[r2SCAN with semicore states] a-InGaZnO4 at a low density of 5.53 g/cm³, O atom (bonded to 1 Ga and 2 Zn at 1.84 to 1.95 Å), undefected host, quenched structure no. 8 (remark: such values missed their lab check; a learned potential made the glass): C_Q(¹⁷O) = 5.61 MHz